Simulation summary

According to r²SCAN+SOC, Nb3Al3Si2C4 (P-3m1) has a ΔH_f of -0.20 eV/atom. According to r2SCAN, BiIn2SbTe6 (Pm) (remark: doubtful: it includes the strain energy of another functional's geometry) has a ΔH_f of -0.29 eV/atom. According to PBEsol, ScGa2N3 (Imm2) has a ΔH_f of -0.93 eV/atom. According to MS2, HfGe (Fm-3m) has a ΔH_f of -0.62 eV/atom. At the PET-MAD-S 1.6 (machine-learned potential) level, InBiTe2 (R-3m) shows a ΔH_f of -0.32 eV/atom. At the r2SCAN level, LiMg2GaS4 (I-42m) shows a ΔH_f of -1.43 eV/atom. According to PBEsol, Ag2CoBr4 (I-42m) has a ΔH_f of -0.37 eV/atom. According to r²SCAN+D3(BJ)-ATM, ordered Cd0.25Zn0.75Se (Pm) (remark: doubtful: it includes the strain energy of another functional's geometry) has a ΔH_f of -0.79 eV/atom. At the vdW-DF2 level, BaAu3Ag2 (P6/mmm) shows a ΔH_f of -0.47 eV/atom. At the r2SCAN level, Ca2CuAuN (P4/mmm) shows a ΔH_f of -0.67 eV/atom. According to WC, TiTa2Mo3 (Cmm2) has a ΔH_f of -0.04 eV/atom. According to r²SCAN+rVV10, BaLu2O4 (Cmcm) has a ΔH_f of -3.61 eV/atom. According to PET-OMat-S (machine-learned potential), K2NaAs (F-43m) has a ΔH_f of -0.31 eV/atom. According to PET-MAD-S 1.6 (machine-learned potential), La3Y3Bi3Te2Se (Cm) has a ΔH_f of -1.55 eV/atom. At the PET-OMat-S (machine-learned potential) level, MgHgSeTe (P3m1) shows a ΔH_f of -0.59 eV/atom. At the r²SCAN-L level, δ-Pd2Al3 (P-3m1) shows a ΔH_f of -0.73 eV/atom.